## dissociation of adsorbed MoHOF₃ into adsorbed MoOF₃ and H on Mo(110)
harmonic transition-state theory on rev-vdW-DF2 results
remark: this method missed its lab check on barriers
log10 k_fwd (s⁻¹) at 200 °C: 11.1
log10 k_fwd (s⁻¹) at 300 °C: 11.5
log10 k_fwd (s⁻¹) at 400 °C: 11.9
log₁₀(k_−1/s⁻¹), reverse step, per site with θ = 1 for each reacting adsorbate, T = 300 °C: 5.2

## surface reaction CH₃C(C)CHC(C)CH₃(ads) → CH₃C(C)CH(ads) + CH₃CC(ads) on CN-covered Ru(0001) (2.0 CN per nm²), A = 1.02 nm²
harmonic transition-state theory on rev-vdW-DF2 results
remark: this method missed its lab check on clean surfaces' barriers
log10 k_fwd (s⁻¹) at 200 °C: -1.4
log10 k_fwd (s⁻¹) at 300 °C: 1.2
log10 k_fwd (s⁻¹) at 400 °C: 3.1
log₁₀(k_−1/s⁻¹), reverse step, per site with θ = 1 for each reacting adsorbate, T = 300 °C: 3.9

## dissociation of adsorbed CH₃CHCHC into adsorbed CH₂CHCHC and H on Rh(211)
harmonic transition-state theory on RPBE//rev-vdW-DF2 results
log10 k_fwd (s⁻¹) at 200 °C: 8.0
log10 k_fwd (s⁻¹) at 300 °C: 8.7
log10 k_fwd (s⁻¹) at 400 °C: 9.2
log₁₀(k_−1/s⁻¹), reverse step, per site with θ = 1 for each reacting adsorbate, T = 300 °C: 6.9